harmonic transition-state theory on optB88-vdW//rev-vdW-DF2 gives H elimination from adsorbed cyclo[C(CHCH)CHCHCHCH] to adsorbed cyclo[C(CHC)CHCHCHCH] plus adsorbed H on the Al-terminated RuAl(100) surface (remark: the same calculation in rev-vdW-DF2 missed its lab check on barriers) a log10 of the forward rate constant in s⁻¹ (200 °C) of 2.8, a log10 of the forward rate constant in s⁻¹ (300 °C) of 4.6, a log10 of the forward rate constant in s⁻¹ (400 °C) of 5.8 and a log10 of the backward rate constant in s⁻¹ (300 °C, per site at unit coverages) of 10.4.
harmonic transition-state theory on r2SCAN+rVV10//rev-vdW-DF2 gives the decomposition of the BN adsorbate to B and N adatoms on silicon-terminated CoSi2(111) (remark: the same calculation in rev-vdW-DF2 missed its lab check on barriers; the saddle has no imaginary mode on a rigid slab) a log10 of the forward rate constant in s⁻¹ (200 °C) of -9.5, a log10 of the forward rate constant in s⁻¹ (300 °C) of -5.6 and a log10 of the forward rate constant in s⁻¹ (400 °C) of -2.9.
harmonic transition-state theory on rev-vdW-DF2 predicts that the reaction Mo(PhEt)2* → Mo(PhEt)* + PhEt* on Mo(110) precovered with 4.6 H per nm² (1.75 nm² cell, PhEt: ethylbenzene) (remark: this method missed its lab check on clean surfaces' barriers; the path may rise further; only an estimate, as no saddle converged; may be too fast, as any rise to the separated fragments isn't counted) has a log10 of the forward rate constant in s⁻¹ (200 °C) of 0.8, a log10 of the forward rate constant in s⁻¹ (300 °C) of 2.7 and a log10 of the forward rate constant in s⁻¹ (400 °C) of 4.1.
harmonic transition-state theory on optB88-vdW//rev-vdW-DF2 gives the conversion of Al(CH3CH(CH2)CH3)Cl(ad) to AlCl(ad) + CH3CH(CH2)CH3(ad) on the mixed Al/Sc termination of Al3Sc(111) (remark: the same calculation in rev-vdW-DF2 missed its lab check on barriers) a log10 of the forward rate constant in s⁻¹ (200 °C) of 0.4, a log10 of the forward rate constant in s⁻¹ (300 °C) of 2.6, a log10 of the forward rate constant in s⁻¹ (400 °C) of 4.1 and a log10 of the backward rate constant in s⁻¹ (300 °C, per site at unit coverages) of 6.4.
harmonic transition-state theory on rev-vdW-DF2 gives the reaction CHNH2* → NH2* + CH* on Ru(10-11) (remark: this method missed its lab check on barriers) a log10 of the forward rate constant in s⁻¹ (200 °C) of 4.4, a log10 of the forward rate constant in s⁻¹ (300 °C) of 6.0, a log10 of the forward rate constant in s⁻¹ (400 °C) of 7.1 and a log10 of the backward rate constant in s⁻¹ (300 °C, per site at unit coverages) of -6.0.
harmonic transition-state theory on r2SCAN+rVV10//rev-vdW-DF2 predicts that the reaction NH3* → NH2* + H* on Ru/Si-terminated CsCl-type RuSi(110) (remark: the same calculation in rev-vdW-DF2 missed its lab check on barriers) has a log10 of the forward rate constant in s⁻¹ (200 °C) of -2.8, a log10 of the forward rate constant in s⁻¹ (300 °C) of -0.2, a log10 of the forward rate constant in s⁻¹ (400 °C) of 1.7, a log10 of the backward rate constant in s⁻¹ (300 °C, per site at unit coverages) of 3.9 and a log10 of the reaction probability per collision from the gas (300 °C) of -6.6.
harmonic transition-state theory on RPBE//rev-vdW-DF2 gives the fragmentation of surface-bound Mo(NH2)Cl4 into surface-bound MoCl4 and NH2 on the (001) face of beta-Mo2N terminated by molybdenum and nitrogen a log10 of the forward rate constant in s⁻¹ (200 °C) of 2.9, a log10 of the forward rate constant in s⁻¹ (300 °C) of 4.7, a log10 of the forward rate constant in s⁻¹ (400 °C) of 5.9 and a log10 of the backward rate constant in s⁻¹ (300 °C, per site at unit coverages) of 3.8.
harmonic transition-state theory on RPBE//rev-vdW-DF2 gives the reaction BHOC(CH3)(CHC(CH3)(O))* → BOC(CH3)(CHC(CH3)(O))* + H* on Ir(211) a log10 of the forward rate constant in s⁻¹ (200 °C) of 10.4, a log10 of the forward rate constant in s⁻¹ (300 °C) of 10.9, a log10 of the forward rate constant in s⁻¹ (400 °C) of 11.3 and a log10 of the backward rate constant in s⁻¹ (300 °C, per site at unit coverages) of 1.5.
harmonic transition-state theory on r2SCAN+rVV10//rev-vdW-DF2 predicts that the reaction cyclo[CH(O)CHCH2CHCHCH]* → cyclo[CCH(O)CHCHCHCH2]* + H* on Rh(211) (remark: the same calculation in rev-vdW-DF2 missed its lab check on barriers; the slab's lower magnetic state isn't used) has a log10 of the forward rate constant in s⁻¹ (200 °C) of 11.1, a log10 of the forward rate constant in s⁻¹ (300 °C) of 11.4, a log10 of the forward rate constant in s⁻¹ (400 °C) of 11.6 and a log10 of the backward rate constant in s⁻¹ (300 °C, per site at unit coverages) of 5.5.
harmonic transition-state theory on rev-vdW-DF2 gives the reaction Al(acac)(CH3)* → Al(CH3)* + acac* on Ni(111) (acac: acetylacetonate) (remark: this method missed its lab check on barriers) a log10 of the forward rate constant in s⁻¹ (200 °C) of 1.7, a log10 of the forward rate constant in s⁻¹ (300 °C) of 3.7, a log10 of the forward rate constant in s⁻¹ (400 °C) of 5.1 and a log10 of the backward rate constant in s⁻¹ (300 °C, per site at unit coverages) of 11.0.
harmonic transition-state theory on r2SCAN+rVV10//rev-vdW-DF2 predicts that dissociation of adsorbed SiH3 into adsorbed SiH2 and an adsorbed H atom on Ni-terminated δ-Ni2Si(100) (axes b < a < c) (remark: the same calculation in rev-vdW-DF2 missed its lab check on barriers) has a log10 of the forward rate constant in s⁻¹ (200 °C) of 9.4, a log10 of the forward rate constant in s⁻¹ (300 °C) of 10.1, a log10 of the forward rate constant in s⁻¹ (400 °C) of 10.7 and a log10 of the backward rate constant in s⁻¹ (300 °C, per site at unit coverages) of 13.0.
harmonic transition-state theory on RPBE//rev-vdW-DF2 predicts that the elementary step CH3CO* + * → CH2CO* + H* on W(110) has a log10 of the forward rate constant in s⁻¹ (200 °C) of 8.2, a log10 of the forward rate constant in s⁻¹ (300 °C) of 8.9, a log10 of the forward rate constant in s⁻¹ (400 °C) of 9.4 and a log10 of the backward rate constant in s⁻¹ (300 °C, per site at unit coverages) of 7.3.
harmonic transition-state theory on optB88-vdW//rev-vdW-DF2 predicts that the reaction Ti(N(CH3)2)2* → Ti(CH3NCH2)(N(CH3)2)* + H* on Al-terminated Al3Ti(110) (remark: the same calculation in rev-vdW-DF2 missed its lab check on barriers; the barrier may be too low, as DFT didn't follow the whole path) has a log10 of the forward rate constant in s⁻¹ (200 °C) of 8.4, a log10 of the forward rate constant in s⁻¹ (300 °C) of 9.1 and a log10 of the forward rate constant in s⁻¹ (400 °C) of 9.6.
harmonic transition-state theory on RPBE//rev-vdW-DF2 gives TiCl4* → TiCl3* + Cl* on Si-terminated C54-TiSi2(111) (8.8 preadsorbed Si/nm²) (1.36 nm² cell) (remark: may be too fast, as any rise to the separated fragments isn't counted; the reactant is unbound in this method, so this means little) a log10 of the forward rate constant in s⁻¹ (200 °C) of 5.6, a log10 of the forward rate constant in s⁻¹ (300 °C) of 6.7 and a log10 of the forward rate constant in s⁻¹ (400 °C) of 7.5.
harmonic transition-state theory on optB88-vdW//rev-vdW-DF2 gives the reaction SiH2N(CH3)2* → N(CH3)2* + SiH2* on Si-terminated tetragonal WSi2(112) (remark: the same calculation in rev-vdW-DF2 missed its lab check on barriers) a log10 of the forward rate constant in s⁻¹ (200 °C) of 8.7, a log10 of the forward rate constant in s⁻¹ (300 °C) of 9.4, a log10 of the forward rate constant in s⁻¹ (400 °C) of 10.0 and a log10 of the backward rate constant in s⁻¹ (300 °C, per site at unit coverages) of 8.1.
harmonic transition-state theory on rev-vdW-DF2 gives the CH2C(CH2)N* fragmentation step giving CH2CN* + CH2* on a NiSi(111) slab with an Ni/Si mixed termination (remark: this method missed its lab check on barriers; the surface itself rearranges) a log10 of the forward rate constant in s⁻¹ (200 °C) of -6.8, a log10 of the forward rate constant in s⁻¹ (300 °C) of -3.3, a log10 of the forward rate constant in s⁻¹ (400 °C) of -0.8 and a log10 of the backward rate constant in s⁻¹ (300 °C, per site at unit coverages) of -1.6.